When wadsleyite (Mg2SiO4) (Imma, orthorhombic) is calculated with r²SCAN, the Si 3p orbital occupancy per atom is 0.9, the normalized first moment of the occupied Si 3p projected density of states about the VBM is -4.55 eV, the O 2p orbital occupancy per atom is 5.3 and the normalized first moment of the occupied O 2p projected density of states about the VBM is -2.59 eV.
We ran r²SCAN+rVV10 on LaSbTe (Pnma, orthorhombic) and found that its La 5d orbital occupancy per atom is 2.0, its La 4f orbital occupancy per atom is 0.2, its normalized first moment of the occupied La 4f projected density of states about the VBM is -1.77 eV, its Sb 5s orbital occupancy per atom is 1.6, its normalized first moment of the occupied Sb 5s projected density of states about the VBM is -9.09 eV and its Sb 5p orbital occupancy per atom is 3.3.
We ran r²SCAN on CaAl3 (Pmmn, orthorhombic) and found that its Al 3p orbital occupancy per atom is 2.4 and its aluminum 3p band centre (filled states only, Fermi level at zero) is -3.20 eV.
We ran r²SCAN on Hf2ZrNiPd3As4 (Pm, monoclinic) and found that its Pd 4d orbital occupancy per atom is 9.2, its palladium 4d band centre (filled states only, Fermi level at zero) is -3.91 eV, its As 4s orbital occupancy per atom is 1.5, its arsenic 4s band centre (filled states only, Fermi level at zero) is -12.17 eV, its As 4p orbital occupancy per atom is 3.7 and its arsenic 4p band centre (filled states only, Fermi level at zero) is -4.28 eV.
When CeTh3S8 (I4/mmm, tetragonal) is calculated with r²SCAN, the Ce 5d orbital occupancy per atom is 2.0, the Ce 4f orbital occupancy per atom is 1.1, the normalized first moment of the occupied Ce 4f projected density of states about the VBM is -0.77 eV, the Th 6d orbital occupancy per atom is 2.1, the Th 5f orbital occupancy per atom is 0.7 and the normalized first moment of the occupied Th 5f projected density of states about the VBM is -1.24 eV.
We ran r²SCAN+rVV10 on BaAuGeTe3 (P2_1/m, monoclinic) and found that its Ge 4p orbital occupancy per atom is 2.2, its Te 5s orbital occupancy per atom is 1.8, its tellurium 5s band centre (filled states only, Fermi level at zero) is -10.92 eV, its Te 5p orbital occupancy per atom is 4.6 and its tellurium 5p band centre (filled states only, Fermi level at zero) is -2.28 eV.
When CsZn2Br5 (P2_1/m, monoclinic) is calculated with r²SCAN+rVV10, the Cs 5p orbital occupancy per atom is 6.0, the normalized first moment of the occupied Cs 5p projected density of states about the VBM is -6.38 eV, the Zn 3d orbital occupancy per atom is 10, the normalized first moment of the occupied Zn 3d projected density of states about the VBM is -5.71 eV, the Br 4p orbital occupancy per atom is 5.6 and the normalized first moment of the occupied Br 4p projected density of states about the VBM is -1.42 eV.
We ran r²SCAN on TaNbMo2 (P4/mmm) and found that its Ta 5d orbital occupancy per atom is 3.9, its tantalum 5d band centre (filled states only, Fermi level at zero) is -2.04 eV, its Nb 4d orbital occupancy per atom is 4.2, its niobium 4d band centre (filled states only, Fermi level at zero) is -2.08 eV, its Mo 4d orbital occupancy per atom is 5.3 and its molybdenum 4d band centre (filled states only, Fermi level at zero) is -1.98 eV.
When SrMg3Pd2 (P6/mmm, hexagonal) is calculated with r²SCAN, the Pd 4d orbital occupancy per atom is 9.7 and the palladium 4d band centre (filled states only, Fermi level at zero) is -3.01 eV.
When CaMg4Au2 (P4_2/mnm, tetragonal) is calculated with r²SCAN, the Au 5d orbital occupancy per atom is 9.8 and the gold 5d band centre (filled states only, Fermi level at zero) is -5.07 eV.
We ran r²SCAN on Co3MnS4 (P-43m, cubic) and found that its Co 3d orbital occupancy per atom is 7.5, its normalized first moment of the occupied Co 3d projected density of states about the VBM is -2.50 eV, its Mn 3d orbital occupancy per atom is 5.6, its normalized first moment of the occupied Mn 3d projected density of states about the VBM is -2.70 eV, its S 3p orbital occupancy per atom is 4.8 and its normalized first moment of the occupied S 3p projected density of states about the VBM is -3.79 eV.
When Ba2Ni (P6_3mc, hexagonal) is calculated with r²SCAN+rVV10, the Ba 5p orbital occupancy per atom is 6.0, the barium 5p band centre (filled states only, Fermi level at zero) is -14.07 eV, the Ni 3d orbital occupancy per atom is 9.2 and the nickel 3d band centre (filled states only, Fermi level at zero) is -1.37 eV.
We ran r²SCAN on Mn12N5 (P-31m, trigonal) and found that its Mn 3d orbital occupancy per atom is 5.5, its manganese 3d band centre (filled states only, Fermi level at zero) is -3.22 eV, its N 2p orbital occupancy per atom is 4.4 and its nitrogen 2p band centre (filled states only, Fermi level at zero) is -6.08 eV.
When MnCo2ZnC (P4/mmm, tetragonal) is calculated with r²SCAN, the Mn 3d orbital occupancy per atom is 5.7, the manganese 3d band centre (filled states only, Fermi level at zero) is -2.89 eV, the Co 3d orbital occupancy per atom is 7.7, the cobalt 3d band centre (filled states only, Fermi level at zero) is -2.46 eV, the Zn 3d orbital occupancy per atom is 10 and the zinc 3d band centre (filled states only, Fermi level at zero) is -7.42 eV.
When cubic Tl2O3 is calculated with r²SCAN, the Tl 6s orbital occupancy per atom is 0.8, the thallium 6s band centre (filled states only, Fermi level at zero) is -5.04 eV, the Tl 6p orbital occupancy per atom is 0.7, the thallium 6p band centre (filled states only, Fermi level at zero) is -2.59 eV, the O 2p orbital occupancy per atom is 4.9 and the oxygen 2p band centre (filled states only, Fermi level at zero) is -2.03 eV.
When TaNb2In (P4/mmm, tetragonal) is calculated with r²SCAN, the Ta 5d orbital occupancy per atom is 3.9, the tantalum 5d band centre (filled states only, Fermi level at zero) is -1.72 eV, the Nb 4d orbital occupancy per atom is 4.3, the niobium 4d band centre (filled states only, Fermi level at zero) is -1.90 eV, the In 5s orbital occupancy per atom is 1.0 and the indium 5s band centre (filled states only, Fermi level at zero) is -6.64 eV.